Simulation summary

IrSc6O12 (No. 148) was studied in MACE-MPA-0+D3(BJ) (machine-learned potential), where its elastic stiffness constant C44 equals 79.63 GPa, its ν (Hill average) equals 0.321, its polycrystalline longitudinal sound velocity equals 7.046 km s⁻¹, its isotropic aggregate VS equals 3.618 km s⁻¹ and its Debye temperature ΘD from the average sound velocity equals 535.7 K.